{"formula": "tetragonal AgTeSe2", "sg": "I4mm", "xc": "r²SCAN", "R(450 nm) [%]": 74, "R(550 nm) [%]": 72, "R(633 nm) [%]": 72, "R(650 nm) [%]": 74}